DFT results

Task: estimate the SevenNet-0 (machine-learned potential) result for BaIrRhO6 (P312) (remark: without LO-TO splitting).
Answer: highest-frequency Γ mode without LO–TO splitting 592 cm^-1

Task: estimate the DFT-PBEsol result for Ba2HgO3 (R-3m) (remark: without LO-TO splitting).
Answer: highest-frequency Γ mode without LO–TO splitting 654 cm^-1